Simulation summary

We ran r2SCAN meta-GGA on a neutral H interstitial in MnMo5Nb6 (Immm, no. 71) (24 atoms per supercell, pure elements as reference) and found that its formation energy is -0.2 eV.
When the (100) surface plane of Rh3MnSc2 (Cmmm, no. 65) (8.7-Å-thick slab) is calculated with DFT (PBEsol), the calculated band gap is 0.0 eV.